Calculated properties

| crystal | space group | method | remark | result |
|---|---|---|---|---|
| orthorhombic MgSr2AsP | Cmc2_1 | r2SCAN+SOC | - | undoped carriers of each sign (900 K) 6.6e+15 per cm³ |
| rock-salt gallium nitride | Fm-3m | r2SCAN+SOC | The undoped crystal's own electrons and holes change the coefficient by 10 μV/K or more up to 10¹⁸ per cm³ at 900 K, and the second set's often at heavier doping and lower temperature too. Those values hang on the gap, and on giving electrons and holes the same relaxation time. r2SCAN usually makes a gap too narrow. HSE06 gives these bands a gap of 1.90 eV | undoped carriers of each sign (900 K) 1.8e+17 per cm³ |
| tetragonal indium bismuthide | P4/nmm | HSE06+SOC | - | undoped carriers of each sign (300 K) 2e+20 per cm³; undoped carriers of each sign (600 K) 2.3e+20 per cm³; undoped carriers of each sign (900 K) 2.9e+20 per cm³ |
| monoclinic Sn3TeSeS | P2_1/m | r2SCAN+SOC | The undoped crystal's own electrons and holes change the coefficient by 10 μV/K or more up to 10¹⁹ per cm³ at 600 K and up to 10¹⁹ at 900 K, and the second set's often at heavier doping and lower temperature too. Those values, of which some even have their sign reversed, hang on the gap, and on giving electrons and holes the same relaxation time. r2SCAN usually makes a gap too narrow. HSE06 gives these bands a gap of 0.54 eV | undoped carriers of each sign (300 K) 6.9e+15 per cm³; undoped carriers of each sign (600 K) 8.4e+17 per cm³; undoped carriers of each sign (900 K) 5.8e+18 per cm³ |
| tetragonal Pd4ZrHf2Sb4 | I-42m | r2SCAN+SOC | The undoped crystal's own electrons and holes change the coefficient by 10 μV/K or more up to 10¹⁹ per cm³ at 900 K, and the second set's often at heavier doping and lower temperature too. Those values hang on the gap, and on giving electrons and holes the same relaxation time. HSE06 gives these bands a gap of 0.93 eV | undoped carriers of each sign (600 K) 6.2e+16 per cm³; undoped carriers of each sign (900 K) 1.9e+18 per cm³ |
| monoclinic Bi2Ba2O2Se3 | C2/m | HSE06+SOC | - | undoped carriers of each sign (900 K) 2.1e+16 per cm³ |
| rhombohedral Bi3SbTe6 | R-3m | HSE06+SOC | - | undoped carriers of each sign (300 K) 8.9e+17 per cm³; undoped carriers of each sign (600 K) 1e+19 per cm³; undoped carriers of each sign (900 K) 3e+19 per cm³ |
| CdAs2 | I4122 | HSE06+SOC | - | undoped carriers of each sign (600 K) 3.5e+15 per cm³; undoped carriers of each sign (900 K) 1.5e+17 per cm³ |
| defect chalcopyrite Al2HgTe4 | - | r2SCAN+SOC | - | undoped carriers of each sign (600 K) 1.1e+14 per cm³; undoped carriers of each sign (900 K) 1.9e+16 per cm³ |
| CaTiS3 | Pnma | HSE06+SOC | - | undoped carriers of each sign (600 K) 4.2e+15 per cm³; undoped carriers of each sign (900 K) 2.4e+17 per cm³ |
| orthorhombic ordered InAs0.25P0.75 | Amm2 | HSE06+SOC | - | undoped carriers of each sign (600 K) 3e+14 per cm³; undoped carriers of each sign (900 K) 2e+16 per cm³ |
| tetragonal SrSe2 | I4/mcm | r2SCAN+SOC | The undoped crystal's own electrons and holes change the coefficient by 10 μV/K or more up to 10¹⁸ per cm³ at 900 K, and the second set's often at heavier doping and lower temperature too. Those values hang on the gap, and on giving electrons and holes the same relaxation time. r2SCAN usually makes a gap too narrow. HSE06 gives these bands a gap of 1.47 eV | undoped carriers of each sign (600 K) 8.4e+15 per cm³; undoped carriers of each sign (900 K) 3.8e+17 per cm³ |